Crystal & Symmetry & Case & Theory & Result & experiment \\
\hline
La2Th3 & Immm & (015) surface plane & r²SCAN+rVV10 & work function 3.55 eV & - \\
CaMo2O4 & Fd-3m & - & r²SCAN+U & formation energy -2.35 eV per atom & - \\
Bi2O3 & Pnma & no spin & r2SCAN meta-GGA & density 8.40 g/cm³; cohesive energy 3.84 eV/atom & Bi2O3 (P21/c): cohesive energy = 1735.6 kJ/mol (298.15 K, enthalpy of atomisation at 298 K); Bi2O3 (monoclinic, P21/c): density = 9200 kg/m³ \\
Sc2VCr2Ge4 & Pnma & - & r2SCAN meta-GGA & lowest optical vibration at Γ 76 cm⁻¹; highest vibration at Γ, without the longitudinal shift 285 cm⁻¹ & - \\
La3Re3O11 & Pn-3 & - & DFT (PBEsol) & bulk modulus 180 GPa & - \\
CoPd5Sb3 & Amm2 & - & r2SCAN meta-GGA & bulk modulus 144 GPa & - \\
BiNbO3 & P-1 & - & r²SCAN+rVV10 & density 7.30 g/cm³; energy above competing phases 43 meV/atom; cohesive energy 5.84 eV/atom; states at Fermi level 0.03 per eV per atom & - \\
YHfGe2N5 & C2/m & - & r2SCAN meta-GGA & formation energy -0.93 eV per atom & - \\
LaPd2VO6 & P-1 & - & r2SCAN meta-GGA & volume 14.5 Å³ per atom & - \\
FeNi3Al2 & P-3m1 & - & r2SCAN meta-GGA & states at Fermi level 0.623 per eV per atom & - \\
CdGa6GeAs8 & F-43m & - & r2SCAN meta-GGA & volume 23.6 Å³ per atom & - \\
Y2PtPS & P6_3/mmc & no spin & r²SCAN+rVV10 & volume 19.9 Å³ per atom & - \\